We ran PET-MAD-S 1.6 (machine-learned potential) on Hg4Zn2Se3Te2S [Cm] and found that its max. Γ phonon freq. (computed cell) is 257.4 cm^-1 and its ΔH<sub>mix</sub> relative to Hg<sub>4</sub>Zn<sub>2</sub>Se<sub>3</sub>Te<sub>3</sub> (P3m1) and Hg<sub>4</sub>Zn<sub>2</sub>Se<sub>3</sub>S<sub>3</sub> (P3m1) is 5.800 meV atom⁻¹.
When Ga2AlAs2P [F222] is calculated with SevenNet-0 (machine-learned potential), the max. Γ phonon freq. (computed cell) is 255.7 cm^-1.
We ran HSE06 on YScAlInN<sub>4</sub> [No. 10] and found that its max. Γ phonon freq. (computed cell) is 654.8 cm^-1 and its ΔH<sub>mix</sub> relative to YSc<sub>2</sub>InN<sub>4</sub> (P2/m) and YAl<sub>2</sub>InN<sub>4</sub> (P2/m) is 15.90 meV atom⁻¹.
We ran SevenNet-l3i5 (machine-learned potential) on TaNb<sub>2</sub>Se<sub>3</sub> [No. 155] and found that its max. Γ phonon freq. (computed cell) is 177.7 cm^-1.